Computed values

Calculations on one Mg atom on free-standing monolayer 1H-MoSe2 with one Mo vacancy (where it lands, in a periodic sheet of 80 atoms) with r²SCAN+rVV10 yield a highest filled level relative to the vacuum (on the atom's side) of -5.43 eV and a lowest empty level relative to the vacuum (on the atom's side) of -5.16 eV. With HSE06+rVV10 on r²SCAN+rVV10 geometries, we obtain for single Ta atom on freestanding pristine monolayer GaSe (adatom at its adsorption site, supercell with 64 sheet atoms) a highest filled level relative to the vacuum (on the atom's side) of -4.12 eV and a lowest empty level relative to the vacuum (on the atom's side) of -3.45 eV. With HSE06+rVV10 on r²SCAN+rVV10 geometries, we obtain for isolated rhenium atom on a free-standing hexagonal BN monolayer with a divacancy (adatom at its adsorption site, supercell with 70 sheet atoms) a highest filled level relative to the vacuum (on the atom's side) of -5.05 eV and a lowest empty level relative to the vacuum (on the atom's side) of -3.02 eV. Calculations on one Sn atom on a freestanding ML h-BN membrane with a tetra-vacancy (B site and its three nearest-neighbour sites empty) (adatom at its adsorption site, supercell with 68 sheet atoms) with HSE06+rVV10 on r²SCAN+rVV10 geometries yield a highest filled level relative to the vacuum (on the atom's side) of -4.03 eV and a lowest empty level relative to the vacuum (on the atom's side) of -2.65 eV.